Calculated properties

DFT (PBEsol) gives V_Hf (q = 0) in a sheet of ordered Hf0.5Zr0.25Ti0.25Te2 (36 atoms per supercell) a work function φ of 5.1 eV.
PBE0 gives Ag3SbF12 (P-1) a calculated largest Eg near the Fermi energy of 2.177 eV and a calculated ε(lowest unoccupied) − ε(highest occupied) of 0.457 eV.
hybrid DFT (HSE06) gives triclinic Ga2TeSe2 (P1, No. 1) an alloy formation enthalpy from the Cc parent compounds Ga2Se3 and Ga2Te3 of 8.033 meV/atom.
HISS predicts that ZrCu2Ga (Fm-3m) has a density of states within about 0.2 eV of the Fermi energy of 0.218 states/eV per atom and a Fermi velocity averaged over the Fermi surface of 10.02 10⁵ m/s.
r²SCAN+rVV10 gives PbGe2Br6 (C2/m) an average layer-to-layer distance of 6.383 Å.
DFT (r2SCAN) gives Pt substituting for Ir in L12 TaIr3 (Pm-3m) (1 in 24) a substitution energy E_sub of 0.1 eV.
HISS predicts that a (11-20)-oriented surface of rhombohedral CuCoS2 (R-3m, No. 166) (film 14.9 angstroms in thickness) (remark: doubtful: it includes the strain energy of another functional's geometry) has a surface energy per unit area of 1.0 J/m^2.
DFT (r2SCAN) predicts that YPdGa2 (Cmcm) has a density of states within about 0.2 eV of the Fermi energy of 0.382 states/eV per atom.
DSH+SOC predicts that orthorhombic K2SiAs2 (Ibam, No. 72) has a calculated largest Eg near the Fermi energy of 2.182 eV and a calculated ε(lowest unoccupied) − ε(highest occupied) of 2.182 eV.
Stillinger-Weber (force field) gives trigonal ordered CdSe0.5S0.5 (P3m1, No. 156) a volume of 26 Å^3/atom.
DFT (r2SCAN) gives a (010)-oriented surface of orthorhombic dihafnium nitride (Hf2N) (Pnnm, No. 58) (film 10.9 angstroms in thickness) an average nearest-neighbor distance of 2.186 Å, a distance between the top and bottom atomic planes of the slab of 9.771 Å and a shortest interatomic distance d_min of 2.077 Å.
DFT (r2SCAN) predicts that orthorhombic Pd2Au3In8 (Cmmm, No. 65) has a lattice constant a of 9.290 Å, a b of 13.07 Å, a c of 4.670 Å, a crystallographic density Dx of 10.09 g cm⁻³, an average nearest-neighbor distance of 2.780 Å and a shortest interatomic distance d_min of 2.730 Å.
optPBE-vdW predicts that a (001)-oriented film of Nb2W (~10 Å thick, outermost Nb replaced by Ta) has a density of states within about 0.2 eV of the Fermi energy of 1.106 states/eV per atom.
DFT (r2SCAN) gives monoclinic Cd6Te3S2Se (Cm, No. 8) a mean bond length at the S site for 4-fold coordination of 2.582 Å and a mean bond length at the Te site for 4-fold coordination of 2.817 Å.
DFT (r2SCAN) gives a neutral Zr interstitial in Zr3N2 (R-3c) (30-atom cell) a maximum host-atom displacement Δr_max of 2.254 Å.
r²SCAN+rVV10 predicts that cubic LaInF6 (Fm-3m, No. 225) has a calculated largest Eg near the Fermi energy of 6.835 eV and a calculated ε(lowest unoccupied) − ε(highest occupied) of 6.835 eV.